Simulation summary

formula	symmetry	functional	volume [Å³/atom]
tetragonal Ag₂Be₃S₄	P-4m2	GGA-PBE	15.6
tetragonal Rh₃Sn	I4/mmm	r²SCAN	15.1